First-principles data

Formula	Space group	System	Theory	Lowest Γ-point phonon frequency excluding acoustic modes (imaginary reported as negative) [cm^-1]
AgZn2InSe4	I-42m	-4.5% biaxial strain in the (001) plane	HSE06	44.41
Cu2SnS3	No. 44	-	r²SCAN	65.16